DFT results

BaCoS2 in P-1, (001)-oriented surface, BaCoS2-terminated, with BaCoS2, pattern: 1 of 2 that end so beneath, from the bulk band edges by r2SCAN -> electron affinity (EA) 3.65 eV
SrRh2F11 in I4/mcm, (110)-oriented surface, terminated by 4 F, with Rh2F4 beneath, from the bulk band edges by r2SCAN -> electron affinity (EA) 8.83 eV
MnNbO4 in C2/m, (100)-oriented surface, O-terminated, with Nb beneath, from the bulk band edges by r2SCAN+U -> electron affinity (EA) 7.50 eV
MgCoP4O12 in C2/c, (11-1) surface, ending in O (out of P2O2) over P, O, O, O and 2 O, from the bulk band edges by r2SCAN+U -> electron affinity (EA) 5.06 eV
BaMnO(BO3) in Pnma, (101)-oriented surface, terminated by O (out of BaO3), with B, Ba, BaO2 (out of BaO3) and O beneath, from the bulk band edges by r2SCAN+U -> electron affinity (EA) 2.24 eV
Sr2Cu2ZrS5 in C2/m, (010)-oriented surface, Sr2Cu2ZrS5-terminated, with Sr2Cu2ZrS5 beneath, from the bulk band edges by r2SCAN -> electron affinity (EA) 3.87 eV
double perovskite Ba2ScNbO6, (100)-oriented surface, Ba2O2-terminated, with ScNbO4 beneath, from the bulk band edges by HSE06 -> electron affinity (EA) 0.30 eV
orthorhombic BaF2 in Pnma, (011)-oriented surface, F-terminated, with F and Ba beneath, from the bulk band edges by HSE06 -> electron affinity (EA) -0.18 eV
BaSrCa2S4 in Imma, (001) surface, ending in S over SrCa, from the bulk band edges by HSE06 -> electron affinity (EA) 2.25 eV
Tb2Si2O7 in P-1, (001)-oriented surface, O-terminated, with 2 O beneath, from the bulk band edges by HSE06 (remark: 4f levels left out) -> electron affinity (EA) 0.89 eV
chalcopyrite AgInS2 in I-42d, (110) surface, ending in AgInS2 over AgInS2, from the bulk band edges by HSE06 -> electron affinity (EA) 4.90 eV
AlF3 in P4/mbm, (310)-oriented surface, AlF3-terminated, with 2 F beneath, from the bulk band edges by HSE06 -> electron affinity (EA) 1.74 eV
Sr2Zn2Sb2O in P63/mmc, (0001) surface, ending in Zn over Sb, from the bulk band edges by HSE06 -> electron affinity (EA) 3.65 eV
pseudocubic Si3P4 in P-43m, (110)-oriented surface, terminated by half a plane of SiP2, with P beneath, from the bulk band edges by HSE06 -> electron affinity (EA) 4.82 eV
MgZr2O5 in Cmcm, (001)-oriented surface, terminated by half a plane of MgO, with O beneath, from the bulk band edges by r2SCAN -> electron affinity (EA) 1.47 eV
Zn4BeS5 in I-4m2, (001) surface, ending in half a plane of Be over S, from the bulk band edges by HSE06 -> electron affinity (EA) 2.80 eV